Simulation summary

Zr₅Ge₄ (space group P1) by r2SCAN → mean atomic volume 20 Å3/atom
Ti₂CrC₃ (space group P6₃/mmc) by r2SCAN → largest site-resolved magnetic moment 0.62 μB, net magnetization 0.00 T, absolute DOS spin polarization at E_F 0.00 %, energy advantage of parallel spin alignment over the best alternative arrangement -8 meV per magnetic atom
BaPa2P4 (space group I-42d) by PBEsol → ΔE_f -1.1 eV/atom
NdMg₅Ni (space group Cmcm) by r2SCAN → modulus of rigidity (G) 24 GPa, elastic modulus 62 GPa